{"compound": "(10-1) ZrCu2Sr2Se5 surface", "space_group": "C2/m, No. 12", "system": "terminated by Cu over Se, from the bulk band edges", "method": "DFT-r2SCAN", "conduction band minimum below the vacuum level [eV]": 4.65}
{"compound": "(110) AlCu2BS4 surface", "space_group": "I-4, No. 82", "system": "terminated by S over CuAl, from the bulk band edges", "method": "DFT-r2SCAN", "conduction band minimum below the vacuum level [eV]": 3.40}
{"compound": "(110) Rh3Ca2O8 surface", "space_group": "C2/m, No. 12", "system": "terminated by O over O and Ca, from the bulk band edges", "method": "DFT-r2SCAN", "conduction band minimum below the vacuum level [eV]": 4.87}
{"compound": "(-111) PdK2S8O26 surface", "space_group": "P-1, No. 2", "system": "terminated by a half-occupied layer of O over O, from the bulk band edges", "method": "DFT-r2SCAN", "conduction band minimum below the vacuum level [eV]": 5.64}
{"compound": "(100) AlRbF4 surface", "space_group": "P4/mbm, No. 127", "system": "terminated by F over RbAlF2, from the bulk band edges", "method": "DFT-HSE06", "conduction band minimum below the vacuum level [eV]": -0.08}
{"compound": "(103) BiOSe surface", "space_group": "I4/mmm, No. 139", "system": "terminated by OSe over 2 Bi, from the bulk band edges", "method": "DFT-r2SCAN", "conduction band minimum below the vacuum level [eV]": 4.33}
{"compound": "(001) Bi2Ba2O2Se3 surface", "space_group": "C2/m, No. 12", "system": "terminated by a half-occupied layer of Se over Bi, Se and O, from the bulk band edges", "method": "r2SCAN+rVV10", "conduction band minimum below the vacuum level [eV]": 3.52}
{"compound": "zinc-blende CdS", "space_group": "F-43m", "system": "(110) surface, ending in CdS over CdS, from the bulk band edges", "method": "DFT-r2SCAN", "conduction band minimum below the vacuum level [eV]": 4.72, "experimental value": "CdS (P63mc): electron affinity 4.6 eV"}